Ba2MgAu3Zn4 in P-4m2; DFT-LDA; density of states N(E) averaged over approximately EF ± 0.4 eV 0.522 states/eV per atom
Ag1 Al1 Co2 in P-6m2, (11-20)-oriented surface, t_film = 8.0 Å; DFT (PBEsol); electron work function 4.29 eV